Simulation summary

Crystal	Space group	System	Theory	Remark	Result
Pt2Te2ClF3	P1	-	rVV10	without LO-TO splitting	maximum zone-center phonon frequency (no LO-TO splitting) 366 cm-1
ordered Mg0.25Cd0.75Se	P-43m	-	r2SCAN	-	ΔEf -0.9 eV atom⁻¹
TaMoNb4W6	I4/mmm	-	SG4	-	near-Fermi-level density of states (DOS, window half-width ≈ 0.4 eV) 0.580 states/eV per atom; Hill-averaged shear modulus GH 104.4 GPa; Young's modulus (Voigt–Reuss–Hill average) 276.5 GPa; TaNb2W3–MoNb2W3 mixing energy (P4/mmm endmembers as reference) -0.659 meV per atom; isotropic Poisson ratio (VRH) 0.324; aggregate compressional wave velocity VP 5.204 km/s
MgSnSe2	P-3m1	-	r2SCAN	without LO-TO splitting	maximum zone-center phonon frequency (no LO-TO splitting) 255 cm-1
HfTa3Nb2C3	P3m1	-	PET-OMat-S (machine-learned potential)	-	K0 209 GPa
SrHN	Cmcm	-	r2SCAN	-	V/N 15 Å^3/atom
TiMoC	Cm	-	PBEsol	-	ΔEf -0.5 eV atom⁻¹
Zr2Ag3	I4/mmm	-	rev-vdW-DF2	-	V/N 19 Å^3/atom
InGaAlN3	P3m1	+2% axial strain along [0001] at fixed cross-section	TASK	-	theoretical minimum vertical band gap 1.559 eV
Mg2NiPd	Fm-3m	on the lattice of Mg2NiCu	optPBE-vdW	-	lowest zone-center optical phonon frequency (negative if imaginary) 127.2 cm-1
orthorhombic germanium monosulfide	-	+1.5% shear deformation between [010] and [100]	BEEF-vdW	-	total energy per atom referenced to zero strain 0.199 meV per atom; shear component of the stress tensor 0.188 GPa
ordered CdBr1.5Cl1.5	C2	at 0.5 GPa	optB88-vdW	-	V/N 29 Å^3/atom
TiRuNiAl	F-43m	on the lattice of HfRuNiAl	PBEsol	-	mean nearest-neighbour distance 2.654 Å; Ti-site bond length averaged over the 8 nearest neighbours 2.654 Å
NbPt3	Pm-3m	-	HSE06	without LO-TO splitting	maximum zone-center phonon frequency (no LO-TO splitting) 168 cm-1
K3MgCdBiO6	C2	-	rev-vdW-DF2	-	theoretical band gap 1.5 eV
TiAsSe	C2/m	-	PBEsol	doubtful: it relaxed to a cell whose proportions differ from the given one's by over 8%	theoretical band gap 0.0 eV
infinite-layer LaNiO2	-	-1.6% isotropic strain within the (001) plane	LDA+U	doubtful	V/N 12 Å^3/atom
ordered Sc0.5Ga0.25Al0.25N	P2/m	+2% axial strain along [100] at fixed cross-section	B3PW91	-	theoretical minimum vertical band gap 2.687 eV
Cs2AlCl5	P4/mmm	-	HSE06	-	ρ_calc 2.832 g cm⁻³; mean nearest-neighbour distance 2.650 Å; unit-cell edge length a 7.466 Å; cell parameter along the c axis 4.944 Å; mean first-shell distance ⟨R⟩ for the Cl site 2.352 Å
Nb3Mo	Fm-3m	-	PBEsol	without LO-TO splitting	maximum zone-center phonon frequency (no LO-TO splitting) 243 cm-1
SrRuNi	Imma	-	HSE06	-	theoretical band gap 0.0 eV
BiSbSeTe2	P2/m	-0.75% uniaxial strain along [010]	HSE12	-	theoretical minimum vertical band gap 0.658 eV
MoCo2	Cmcm	at 20 GPa	HSE06	-	V/N 11 Å^3/atom
LiIBr2	P63/mmc	-	WC	-	ΔEf -0.9 eV atom⁻¹